According to r²SCAN, a copper atom occupying a boron lattice site in c-boron nitride (charge state -2) has a radial distance R of the 4 nearest N atoms from Cu of 1.83 angstrom and a radial force constant kr between Cu and each of its 4 nearest N neighbours of 16.2 eV/Å².